Calculated properties

crystal  case  theory  remark  result
N on O's site with added H near the interface of amorphous SiO2 on amorphous InGaZnO4 (model 2)  1.8 Å into the amorphous SiO2 from interface 1  TASK  one site in one model; one charge is only metastable; the passivant doesn't stay bonded at the defect; includes a wider rearrangement of the stack; an unsure charge correction; the same calculation in HSE06 missed its lab check  transition level above valence band of amorphous InGaZnO4 (+4/0) -0.18 eV
C_O-H complex near the a-Al2O3/a-InGaZnO4 interface  0.1 angstroms inside the InGaZnO4 (amorphous) from interface 2  DFT (r2SCAN)  one site in one model; one charge is only metastable; the glass itself may hold the carrier; the defect moves or rebonds away from this site; its depth differs with its charge; the same calculation in HSE06 missed its lab check  transition level above valence band of amorphous InGaZnO4 (+3/-1) 1.87 eV